Calculated properties

Within rev-vdW-DF2, an individual silver atom on otherwise adsorbate-free germanium (100) with rows of buckled dimers forming a p(2×2) structure (non-reacted adsorption configuration) (remark: the same calculation in r2SCAN+rVV10 missed its lab check; may include a change of the surface itself) is found to have an atomic binding energy to the surface, referenced to the atom in vacuum (positive if bound) of 1.92 eV.
F on O's site in amorphous In-Ga-Zn oxide (In:Ga:Zn = 1:1:2) (charge -1, as a fluoride ion, with two electrons trapped near it, with F bonded to Zn at 2.05 Å, In at 2.10 Å, Zn at 2.43 Å, Zn at 2.47 Å) was studied in r2SCAN (remark: a learned potential made the glass; in a larger cell the conduction band may take its electrons), where its maximum harmonic wavenumber ν̃_max of the defect atoms, host held fixed equals 433 cm^-1 and its net Bader charge of that fluorine atom equals -0.81 e.
An In atom (bonded to 5 O; to 6 O without the defect; 2.27 Å from the defect) at an O vacancy (charge +2; the missing O was bonded to 2 In and 2 Zn; nearest metals Zn at 1.9 Å, In at 2.2 Å, In at 2.3 Å, Zn at 2.5 Å and In at 3.6 Å) in amorphous phase of In-Ga-Zn-O with 3:1:2 cation stoichiometry was studied in HSE06 on r2SCAN geometries (remark: such values missed their lab check, which had only other elements; a learned potential made the glass), where its ¹¹⁵In NMR quadrupolar coupling parameter C_Q equals 174 MHz.
the gas-phase reaction ScCl3(PH3) → ScCl3 + PH3 was studied in CCSD(T)//PBE0-D3(BJ) (remark: not checked against measurements), where its bond dissociation enthalpy, ΔH_298 equals 93.1 kJ mol⁻¹.
A Zn atom (bonded to 4 O; 3.36 Å from the defect) at interstitial H (charge -1; as a hydroxyl; nearest metals Ga at 2.4 Å, Zn at 2.6 Å, In at 2.6 Å, Ga at 3.0 Å and Ga at 3.1 Å) in low-density a-InGaZnO₄ (ρ = 4.75 g/cm³) was studied in HSE06 on r2SCAN geometries (remark: such values missed their lab check; a learned potential made the glass; metals trap two of the electrons, and in HSE06 such forms are almost never as stable as charge +1; includes a lasting rearrangement of the glass), where its QCC C_Q for Zn-67 equals 7.2 MHz.
Within r2SCAN, a-In-Ga-O (In:Ga = 1:1) containing an O_i defect (peroxo site, q = 0 geometry: d(O–Ga) = 1.90 Å, d(O–In) = 2.43 Å, d(O′–In) = 2.12 and 2.14 Å, EF = EC, vs. ½O₂) (remark: a learned potential made the glass; not checked against measurements, and a related check on crystals missed; a single hole may be bound too weakly; one site in one model) is found to have a formation energy in charge state -1 of 0.45 eV.
CH₃F* on the Si-terminated hexagonal MoSi₂(101̄1) surface was studied in rev-vdW-DF2, where its ΔZPE_ads equals 0.02 eV, its Bader charge on the adsorbate (net) equals -0.03 e, its adsorption-induced work function change at a coverage of one adsorbate per 1.07 nm² equals -0.31 eV and its largest harmonic frequency of the adsorbed species equals 3038 cm^-1.
Within RPBE, interstitial C at the coincidence interface of Si-terminated CoSi2(111) with β-Si3N4(0001) (1 solute per 0.49 nm², 4:1 surface unit cell match, twist angle 0°, Si₃N₄ strain -1.2% and -1.2%) (remark: the same calculation in r2SCAN missed its lab check; an idealized interface, with no sites tried inside the Si3N4; the fracture surfaces are metastable) is found to have a Rice-Wang embrittlement energy per solute atom, signed negative for embrittlers and positive for cohesion enhancers, solute ending up on the CoSi₂ fracture surface of 0.21 eV.
Within r2SCAN ΔSCF, a Ta atom (bonded to 5 O at 1.83 to 2.18 Å; 3.3 Å into the amorphous Ta2O5 from the electrode's outer plane) in a stack of TiN(001)/a-Ta₂O₅/TiN(001) (+5.2 O/nm²) (remark: atoms' shifts narrowly missed their lab check; one small model of the interface; a final state screened by an electron from the metal, up to 1 eV under the poorly screened one; the shift's zero is unsure by a few tenths of an eV) is found to have a ΔBE(Ta 4f) vs. the mean in amorphous Ta₂O₅ at 3–5.5 Å from the metal of -0.18 eV.
Within transition-state theory on r2SCAN+rVV10 (no better than guessing on published processes), the initial uptake of HfCl4 after the inhibitor aniline (100 Pa; a full layer wherever it stays) on disordered RuO2 layer on Ru(0001), with 3.8 OH per nm² (a model of ruthenium's native oxide) versus amorphous SiO2 with 4.1 OH per nm² (partial pressure of the precursor: 10 Pa) (remark: this method missed its lab check on sticking probabilities; first steps on ideal surfaces, not a film's selectivity; one patch of a glass that a learned potential made; the limits are for a further step that takes 1 s or no time; the slab has a lower form; this approach missed its lab check on selectivity; uptake on oxidised Ru is rough) is found to have a lower-bound log₁₀ uptake-rate ratio, oxidised Ru/SiO₂, at 250 °C of -12.1, a lower-bound log₁₀ uptake-rate ratio, oxidised Ru/SiO₂, at 350 °C of -13.0, an upper limit of log10 of the uptake rate on oxidized Ru over that on SiO₂ at 250 °C of -9.7 and an upper limit of log10 of the uptake rate on oxidized Ru over that on SiO₂ at 350 °C of -9.0.
Within RPBE-D3//r2SCAN+rVV10, MeNH2 adsorbed on α-quartz SiO2(0001) with 9.7 geminal silanols per nm² (associative (non-dissociative) adsorption at 0.70 nm⁻²) (remark: the same calculation in r2SCAN+rVV10 missed its lab check) is found to have an adsorption energy (negative if bound) of -0.64 eV.
gaseous SeCl(OiPr) (name: chloro(isopropoxo)selenium) was studied in r2SCAN-D4//ωB97X-D3(BJ) (remark: not checked against measurements; the ion is at best metastable), where its adiabatic IE equals 8.21 eV.
Within r2SCAN+rVV10//rev-vdW-DF2, the reaction Ti(CH3CH(CH3)O)2N* → Ti(CH3CH(CH3)O)2* + N* on N/Ti-terminated TiN(100) (remark: this method puts whole depositions too far uphill) is found to have a ΔE of reaction with adsorbates at infinite separation of 2.73 eV.
Within B2GP-PLYP-D3(BJ)//ωB97X-D3(BJ), the gas-phase ion-pair formation e⁻ + NiFCl → NiF⁺ + Cl⁻ + e⁻ (remark: not checked against measurements) is found to have a thermodynamic threshold (T = 0 K) of 9.82 eV.
Within r2SCAN ΔSCF on HSE06+D3(BJ) geometries, an O atom (bonded to 1 O at 1.44 Å and 1 Hf at 2.02 Å with an angle of 107°; 0.0 Å from the defect's centre; 2.4 Å into the amorphous HfO2 from the interface) at an O dangling bond (backed by one Hf) (charge +1; 2.4 Å into the amorphous HfO2 from the interface) in a stack of amorphous HfO2 on monolayer MoS2 (remark: atoms' shifts narrowly missed their lab check; one small model of the interface; atoms move off their sites) is found to have a core-level shift (CLS) of O 1s from its mean binding energy inside the pristine (defect-free) amorphous HfO₂ of 1.71 eV.
the AbbA BccB stacking configuration of a parallel InSe bilayer (layers pressed together at 2 GPa, registry given from bottom to top, anions as capital letters) was studied in rev-vdW-DF2 with spin-orbit coupling (remark: not checked against measurements), where its average electrostatic potential at the top-layer atoms relative to the bottom-layer atoms equals -14.5 mV.
Within r2SCAN-D4//ωB97X-D3(BJ), the gas-phase dissociative ionization e⁻ + TaCl4(OEt) → TaCl4⁺ + OEt + 2 e⁻ (remark: not checked against measurements; a structure keeps a stray imaginary mode) is found to have a thermodynamic threshold (T = 0 K) of 11.05 eV.
The reaction O-MoF5* + H2O → O-MoF4(OH)* + HF (co-reactant's ligand exchange; following O-H* + MoF6 → O-MoF5* + HF; the grafted Mo is bonded to two O of the surface) on hydroxylated monoclinic HfO2(-111), with 2.3 terminal OH and 2.3 bridging OH per nm² (1.31 nm² cell) was studied in transition-state theory on ωB97M-V//r2SCAN+rVV10 (remark: r2SCAN+rVV10 missed its lab check on barriers; a higher saddle may lie on the way; the barrier may be largely the molecule's release from another site; the reference surface relaxed to a lower form), where its common logarithm of the barrier-crossing frequency per free site, in s⁻¹, from the gas at 1 Torr and 400 °C equals -3.3, its base-10 logarithm of the rate constant (s⁻¹) at 100 °C, with the adsorbed state as the initial state equals -13.4, its base-10 logarithm of the rate constant (s⁻¹) at 200 °C, with the adsorbed state as the initial state equals -7.9, its base-10 logarithm of the rate constant (s⁻¹) at 300 °C, with the adsorbed state as the initial state equals -4.3 and its base-10 logarithm of the rate constant (s⁻¹) at 400 °C, with the adsorbed state as the initial state equals -1.7.
Hf₀.₅Zr₀.₅O₂:Fe (12.5 cat%) in the monoclinic P21/c phase with compensating V_O on 3.12% of sites (zero stress, one Hf₁₄Zr₁₄Fe₄O₆₂ special quasirandom structure (SQS)) was studied in HSE06, where its εr^S (static, mean) equals 18.3, its lowest principal static dielectric constant at constant strain equals 16.1, its second-largest principal static permittivity at constant strain equals 18.7 and its largest principal static dielectric constant at fixed strain equals 20.1.
Within r2SCAN, Ag migration by the interstitial mechanism in monoclinic ZrO2 (P21/c) (path: the lowest for long-range travel, charge +1) (remark: a rival form or path lies close; not checked against measurements) is found to have an energy barrier to migration with the cell volume changed hydrostatically by -1.5% of 2.452 eV, an energy barrier to migration with the cell volume changed hydrostatically by +1.5% of 2.268 eV, a hopping barrier for (001) biaxial strain of -2% of 2.607 eV, an Em under [100] uniaxial stress at -1% strain of 2.390 eV and an Em under [100] uniaxial stress at +1% strain of 2.336 eV.
AlH(CH₃)₂Cl(ads) → AlH(CH₃)₂(ads) + Cl(ads) on RhAl(110) with mixed Al/Rh termination was studied in r2SCAN+rVV10//rev-vdW-DF2 (remark: the same calculation in rev-vdW-DF2 missed its lab check; a bond is so stretched that an adsorbate may be little more than its pieces; the barrier may be far too high, as the path may not begin at the reactant's lowest pose; only an estimate, as no saddle converged), where its reaction barrier measured from the adsorbed reactant equals 0.19 eV.
Within transition-state theory on rev-vdW-DF2//r2SCAN+rVV10, the reaction Si-H* + Hf(MeCp)2Me(OMe) → Si-Hf(MeCp)2(OMe)* + CH4 (ligand exchange on a hydrogen-ended surface) on H-terminated Si(100)-(2×1) with one H per dimer atom (1.18 nm² surface cell) (remark: not checked against measurements) is found to have a base-10 logarithm of the rate constant (s⁻¹) at 100 °C, with the adsorbed state as the initial state of -3.4, a base-10 logarithm of the rate constant (s⁻¹) at 200 °C, with the adsorbed state as the initial state of 0.2, a base-10 logarithm of the rate constant (s⁻¹) at 300 °C, with the adsorbed state as the initial state of 2.5 and a base-10 logarithm of the rate constant (s⁻¹) at 400 °C, with the adsorbed state as the initial state of 4.1.
A freestanding (111) thin film (t = 2.18 nm) of cubic NiSi₂ (nickel disilicide) (Fm3̄m, No. 225) (21 atomic layers, Si termination top and bottom, bulk-truncated d12(Si–Ni) = 0.78 Å, 300 K, I ∥ [101̄], site-projected within atomic spheres) was studied in r2SCAN, where its fraction of the ballistic conductance carried by layer 1 from the top (Si) equals 4.5 %, its fraction of the ballistic conductance carried by layer 2 from the top (Ni) equals 10.2 %, its fraction of the ballistic conductance carried by layer 3 from the top (Si) equals 1.7 %, its fraction of the ballistic conductance carried by layer 4 from the top (Si) equals 2.1 %, its fraction of the ballistic conductance carried by layer 5 from the top (Ni) equals 8.2 % and its fraction of the ballistic conductance carried by layer 6 from the top (Si) equals 2.5 %.
Within ωB97M-V//ωB97X-D3(BJ), the gas-phase dissociative ionization e⁻ + NbO2 → NbO + O⁺ + 2 e⁻ (remark: not checked against measurements) is found to have a thermodynamic threshold (T = 0 K) of 20.16 eV.
orthorhombic LaSn₂ (Cmmm, No. 65) (geometry optimized at the r²SCAN level, axis convention a < c < b) was studied in HSE06 + Boltzmann transport with a constant mean free path (remark: the same calculation in r2SCAN missed its lab check), where its ordinary low-field Hall coefficient RH for B ∥ a at 295 K (negative for electrons) equals 8.40 ×10⁻¹⁰ m³/C, its ordinary RH at 295 K (H ∥ b, low-field limit, negative if electron-like) equals -5.22 ×10⁻¹⁰ m³/C, its ordinary Hall coefficient R0 in the low-field limit (T = 295 K, H ∥ c, negative for electrons) equals 3.56 ×10⁻¹⁰ m³/C and its 295 K ordinary Hall coeff. (low field, avg. over directions, − for electrons, + for holes) equals 2.25 ×10⁻¹⁰ m³/C.
the reaction Rh(PF3)* → Rh* + PF3* on Si-terminated MnP-type RhSi(011) (axes b < a < c) was studied in RPBE//rev-vdW-DF2 (remark: this method puts whole depositions too far uphill), where its ΔE of reaction with adsorbates at infinite separation equals 0.75 eV.
Within r2SCAN+rVV10 with HSE06 band edges, Re on Mo's site in 2H-MoS2 (P63/mmc) (with chemical potentials relative to the elements of 0 eV for Re and 0 eV for Mo) (remark: not checked against measurements) is found to have an energy of formation for net charge +1 with the electron chemical potential at the VBM of 0.90 eV, an energy of formation for net charge 0 with the electron chemical potential at the VBM of 1.99 eV, an energy of formation for net charge -1 with the electron chemical potential at the VBM of 3.45 eV and a defect formation enthalpy with the Fermi energy at midgap of 1.64 eV.
the displacement of one H₂O from [Co(H₂O)₆]²⁺(aq) by NCS⁻(aq) to form [Co(NCS)(H₂O)₅]⁺(aq) (ligand, in any protonation state: thiocyanate) was studied in ωB97M-V/C-PCM//B3LYP-D4 with no outer waters (remark: the same calculation in ωB97M-V/SMD missed its lab check), where its base-10 logarithm of the binding constant K at 25 °C equals 6.2.
The reaction Al* + 3 F* + 3 SiI4(g) → Al vacancy + AlI3(g) + 3 SiFI3(g) at a top Al atom (originally bonded to 5 F) on 5-coordinate surface site on α-AlF₃(011̄2) (1.92 nm² surface cell) was studied in RPBE//r2SCAN+rVV10 (remark: r2SCAN+rVV10 missed its lab check on which materials etch), where its overall reaction energy, normalized per atom removed equals 2.61 eV.
gaseous ScCl2(OEt)⁻ (doublet, anion of: dichloro(ethoxo)scandium) was studied in ωB97X-D3(BJ), where its centre-to-ligand Sc–Cl distance equals 2.420 Å, its scandium–oxygen distance equals 1.917 Å, its angle between two Sc–Cl bonds equals 122 degrees, its min ∠Cl-Sc-O equals 119 degrees and its θ_max(Cl–Sc–O) equals 120 degrees.
Within HSE06 on r2SCAN geometries, a Ga atom (neighbours O at 1.77, 1.83 and 1.93 Å; H at 1.75 Å; nearest metal Ga at 3.14 Å; 1.75 Å from the defect) with the most spin in its sphere at an O vacancy holding two H (charge +1; as H2; the missing O was bonded to 1 In and 2 Ga; nearest metals Ga at 1.9 Å, Ga at 2.2 Å, In at 2.4 Å, Ga at 3.3 Å and Ga at 3.6 Å) in In-Ga-O in the amorphous phase (In:Ga at. ratio 1:5) (remark: a learned potential made the glass; this form is never the stable one in HSE06) is found to have a s-orbital spin population in the atom's PAW sphere of 0.071 electrons, a p-electron spin moment of the atom within its PAW sphere of 0.106 electrons and a spin-up minus spin-down d occupation in the atom's PAW sphere of 0.017 electrons.
Within HSE06 on r2SCAN+rVV10 geometries, a stack of α-In2Se3 (fourfold side down), α-In2Se3 (fourfold side down) and α-In2Se3 (fourfold side up) (bottom to top) in AbBcA BaAcB AcBbA stacking (sites lettered from the bottom, anions in capitals) (remark: not checked against measurements) is found to have a VBM energy at 0.33 of the Γ→M path referenced to the vacuum level above of -5.506 eV, a fraction of the VBM probability density in layer 1 from the bottom of 0.00 %, a fraction of the VBM probability density in layer 2 from the bottom of 50 %, a fraction of the VBM probability density in layer 3 from the bottom of 50 %, an E_CBM(Γ) − E_vac (top side) of -5.347 eV and a fraction of the CBM probability density in layer 1 from the bottom of 93 %.